Computed values

Formula  Symmetry  Case  Functional  Remark  Result
Ti₄W  P2₁/m  -  DFT-PBEsol  -  near-Fermi-level density of states (DOS, window half-width ≈ 0.2 eV) 1.560 states/eV per atom; G_H 30.81 GPa; polycrystalline Young's modulus (Hill) 86.01 GPa; VRH Poisson's ratio 0.396; longitudinal wave velocity of the polycrystalline aggregate 4.826 km/s; v_t (polycrystal) 2.004 km/s
cubic Y2O3  Ia-3  Cd substituting for Y (site 1 of 2), 1 in 16  DFT-r2SCAN  -  total magnetic moment per cell 1 Bohr magnetons; maximum site-projected spin moment 0.128 Bohr magnetons
Fr₂AgSbCl₆  Fm-3m  neutral interstitial H (Hᵢ), 30-atom cell  DFT-r2SCAN  -  total magnetic moment per cell 1 Bohr magnetons
CaAg₂Ge₂  Fmmm  -  DFT-PBEsol  -  near-Fermi-level density of states (DOS, window half-width ≈ 0.4 eV) 0.320 states/eV per atom
CsRbPb₂Bi₂(010)  Imm2  14.0 Å film  DFT-PBEsol  -  conduction band minimum below the vacuum level 3.31 eV
Ti₉In₂GaN₃  P-3m1  -  SevenNet-0 (machine-learned potential)  -  ΔE_f -1.00 eV/atom
NiNbGe₂  P4/nmm  -  HSE12s  -  near-Fermi-level density of states (DOS, window half-width ≈ 0.2 eV) 0.203 states/eV per atom; spin polarization P close to the Fermi level -16.57 %; maximum site-projected spin moment 0.755 Bohr magnetons
BaYLiSe3  P21/m  -  mBEEF  -  ΔE_f -2.05 eV/atom
Sc6MnAs2  -  (10-10) film, about 12 Å thick (on the ordered crystal's own axes), with Ti for the outermost Sc  DFT-HSE06  -  computed electronic band gap 0.00 eV
HfZrS3Se  C2/m  -  r²SCAN+D3(BJ)  -  unit-cell edge length a 24.68 Å; cell length b 3.678 Å; c-axis length 6.371 Å; calculated density 5.278 g cm⁻³; mean nearest-neighbour (NN) spacing 2.565 Å; ∠(a, c) of the conventional cell 104.6 degrees
HfSnO4  I-4m2  neutral Sn vacancy, 30-atom cell  DD-r²SCANH  doubtful  computed widest DOS gap near the Fermi level E_F 3.732 eV
ZnIn₂Se₄  P3m1  free-standing 2D crystal, 2 layers  r²SCAN+D3(BJ)  -  mean nearest-neighbour (NN) spacing 2.551 Å; vertical distance between the top and bottom atoms 23.08 Å; average layer spacing d_avg 13.09 Å
LiMnF₄(001)  P2₁/c  13.1 Å film  DFT-r2SCAN  -  conduction band minimum below the vacuum level 5.40 eV
M-YTaO₄  C2/c  La replacing Ta (La_Ta), 1 in 8  DFT-PBEsol  -  total magnetic moment per cell 2 Bohr magnetons
Rh₆NiAl₅(010)  Cmmm  12.6 Å film  HISS  -  computed electronic band gap 0.00 eV
Sn₇ZnO₈  Amm2  Al replacing Sn (Al_Sn) (site 2 of 5), 1 in 14  HSE06+D3(BJ)  doubtful: it includes the strain energy of another functional's geometry  substitution energy E_sub -1.57 eV
MoFe₂B₄(001)  Immm  6.3 Å film  DFT-PBEsol  -  near-Fermi-level density of states (DOS, window half-width ≈ 0.2 eV) 0.578 states/eV per atom; spin polarization P close to the Fermi level -27.54 %; maximum site-projected spin moment 1.554 Bohr magnetons
ScRh6Ga5  Cmmm  (010) surface, 6.4 Å film  HISS  -  near-Fermi-level density of states (DOS, window half-width ≈ 0.2 eV) 0.362 states/eV per atom
HgZn4S2Te3  Cm  (010) surface, 4.1 Å film  DFT (LDA)  doubtful: it includes the strain energy of another functional's geometry  E_surf 0.42 J m-2
RbCuO₂(100)  Cmcm  4.9 Å film  HISS  -  conduction band minimum below the vacuum level 1.03 eV
Zr3Fe2Au  -  (101) film, about 9 Å thick (on the ordered crystal's own axes)  DFT-HSE06  -  computed electronic band gap 0.00 eV
Sc₈C₄N  R-3m  P replacing N (P_N), 1 in 4  BLYP  doubtful: the average over energy may be far from the value at the Fermi level itself, and can even change the other way  near-Fermi-level density of states (DOS, window half-width ≈ 0.4 eV) 0.591 states/eV per atom
RhPt₃  I4/mmm  -  HSE12s  -  computed electronic band gap 0.00 eV
IrAl₃(010)  Pnma  11.5 Å film  DFT (LDA)  -  near-Fermi-level density of states (DOS, window half-width ≈ 0.2 eV) 0.341 states/eV per atom
Ta₅Co(100)  C2/m  19.2 Å film  HSE12s  -  work function φ 4.05 eV
MgNiO3  R-3  -  DFT-PBEsol  -  elastic stiffness constant C44 93.37 GPa; VRH Poisson's ratio 0.286; longitudinal wave velocity of the polycrystalline aggregate 8.014 km/s; v_t (polycrystal) 4.387 km/s; Debye characteristic temperature from elastic data 692.4 K
CdSb2  P-3m1  (0001) surface, 21.9 Å film  DFT-PBEsol  -  work function φ 4.91 eV
TaCl₃Br  Immm  neutral Br vacancy defect (Vac_Br), 30-atom cell, from the pure elements  MACE-MPA-0+D3(BJ) (machine-learned potential)  -  E_form 3.46 eV
TaNb3N4O4  C2  -  SevenNet-l3i5 (machine-learned potential)  -  V/N 13.6 Å³ per atom
La₆AuGa  C2/m  In replacing Ga (In_Ga), 1 in 4  DFT-PBEsol  -  near-Fermi-level density of states (DOS, window half-width ≈ 0.4 eV) 1.220 states/eV per atom
SrRuGa(101)  P4/nmm  7.5 Å film  optB88-vdW  doubtful: it includes the strain energy of another functional's geometry  E_surf 1.07 J m-2
PtNi₃GeSi₃  R3  neutral Si vacancy defect (Vac_Si), 32-atom cell  DFT-r2SCAN  -  near-Fermi-level density of states (DOS, window half-width ≈ 0.4 eV) 0.348 states/eV per atom